* otherwise H-covered Si(110), reaction Ge2H6(g) → Ge2H5* + H* (dissociative adsorption) at two bonded surface atoms (bare Si and bare Si), 1.25 nm² cell: HSE06-D3(BJ)//r2SCAN+rVV10 with a ωB97M-V cluster correction (remark: not checked against measurements) adsorption energy before reaction (negative if bound) -0.60 eV
* silanol-terminated SiO2(101) in the α-cristobalite structure, α_OH = 4.9 OH/nm² (single silanols only), reaction O-SiMe3* + ZrCl4 → O-ZrCl3* + SiMe3Cl (inhibitor's displacement; following O-H* + SiMe3(NMe2) → O-SiMe3* + HNMe2; the grafted Si is bonded to one O of the surface), surface supercell of 1.63 nm²: ωB97M-V//r2SCAN+rVV10 (remark: not checked against measurements) adsorption energy before reaction (negative if bound) -1.20 eV, reaction energy (from the separated reactants to the separated products) -0.38 eV, reaction energy (from the separated reactants to the adsorbed products, before desorption) -0.92 eV, desorption energy of the gaseous product 0.53 eV